Calculated properties

| Compound | Symmetry | Functional | Remark | Energy of mixing from Ba2GeP2 and Ba2SnP2 in the P21/c structure [meV/atom] |
|---|---|---|---|---|
| triclinic ordered Ba$_2$Sn$_{0.25}$Ge$_{0.75}$P$_2$ | No. 1 | HSE06 hybrid DFT | doubtful: it includes the strain energy of another functional's geometry | 4.049 |
| monoclinic ordered Ba$_2$Sn$_{0.5}$Ge$_{0.5}$P$_2$ | No. 4 | r²SCAN0 | doubtful: it includes the strain energy of another functional's geometry | 6.922 |
| Ba8Sn3GeP8 | P1 | DFT (PBEsol) | - | 4.422 |